Computed values

Ba$_2$AlIr$_3$O$_{12}$ [R$\bar{3}$m]
functional: r2SCAN
largest spin moment within a sphere: 0.87 μB

La$_2$AuAl [P2$_1$/m]
functional: r2SCAN
absorption of a small sphere in water (400 to 700 nm): 23 μm²/μm³
absorption of a small sphere in water (700 to 1350 nm): 5.1 μm²/μm³